Simulation summary

HfO₂ in Pca2₁, W incorporated on the Hf sublattice, charge 0, spin 1, about C1 symmetry, nucleus: W with 7 O at 2.04 to 2.25 Å, part of the defect and with the most spin
functional: HSE06 hybrid DFT
remark: transition-metal guests' couplings missed their lab check; much of the isotropic part may be the PAW potential's error; the PAW potential made test molecules' isotropic parts too large; the electron may be partly the host's own; the orbital term is left out, and may be large; the isotropic part lacks core polarization; in a test radical the isotropic part was over 25% off the all-electron value
isotropic ¹⁸³W hyperfine coupling a: -184 MHz